{"formula": "AuRh2Hf2", "sg": "P4/mbm", "xc": "BEEF-vdW", "remark": "doubtful: it includes the strain energy of another functional's geometry", "formation energy [eV/atom]": -0.71}
{"formula": "InYSe3", "sg": "R3m", "case": "2D slab, layer count 2", "xc": "PET-MAD-S 1.6+D3(BJ) (machine-learned potential)", "cleavage energy [J/m2]": 0.49}